CdHgS2 in R3m was studied in DFT (PBEsol) (remark: without LO-TO splitting), where its highest zone-center phonon frequency equals 291 cm-1.
Within DFT (PBEsol), Sn3As2SeS5 in P1 (remark: without LO-TO splitting) is found to have a highest zone-center phonon frequency of 344 cm-1.
Within DFT (r2SCAN), V4PdZn in P4/mmm (remark: without LO-TO splitting) is found to have a highest zone-center phonon frequency of 311 cm-1.
Within DFT (r2SCAN), Zn2SiO4-III ((010) in-plane biaxial strain of +1%, no out-of-plane cell relaxation) (remark: without LO-TO splitting) is found to have a highest zone-center phonon frequency of 1018 cm-1.
Pb2NbO4 in I4/mmm was studied in MACE-MPA-0 (machine-learned potential) (remark: without LO-TO splitting), where its highest zone-center phonon frequency equals 461 cm-1.
Within MACE-MPA-0 (machine-learned potential), Si7C in Pm (at the lattice parameters of Ge7C) (remark: without LO-TO splitting) is found to have a highest zone-center phonon frequency of 462 cm-1.
FeCo4Ga3 in P4/mmm was studied in DFT (PBEsol) (remark: without LO-TO splitting), where its highest zone-center phonon frequency equals 287 cm-1.
Within hybrid DFT (HSE06), ScNbSn in P4/nmm (remark: without LO-TO splitting) is found to have a highest zone-center phonon frequency of 232 cm-1.
Cd2SnSSe2 in P3m1 was studied in MACE-MPA-0 (machine-learned potential) (remark: without LO-TO splitting), where its highest zone-center phonon frequency equals 203 cm-1.
Within DFT (PBEsol), Cs2BaCd2Se4 in C2/m (uniaxial ε_[100] = +3.6%, ε⊥ = 0) (remark: without LO-TO splitting) is found to have a highest zone-center phonon frequency of 189 cm-1.
KAg2CuO2 in I4/mmm was studied in SevenNet-l3i5 (machine-learned potential) (remark: without LO-TO splitting), where its highest zone-center phonon frequency equals 657 cm-1.
CaMg2Cu3 in P4/mmm was studied in PET-OMat-S (machine-learned potential) (remark: without LO-TO splitting), where its highest zone-center phonon frequency equals 261 cm-1.
Au2HgGeTe4 in I-42m (+1% uniaxial strain along [100]) was studied in DFT (r2SCAN) (remark: without LO-TO splitting), where its highest zone-center phonon frequency equals 205 cm-1.
Au2Ag8InSb in C2/m was studied in DFT (PBEsol) (remark: without LO-TO splitting), where its highest zone-center phonon frequency equals 163 cm-1.
Within DFT (PBEsol), YAgTe2 in Pmm2 (remark: without LO-TO splitting) is found to have a highest zone-center phonon frequency of 186 cm-1.
Co2Si in P63/mmc was studied in PET-OMat-S (machine-learned potential) (remark: without LO-TO splitting), where its highest zone-center phonon frequency equals 409 cm-1.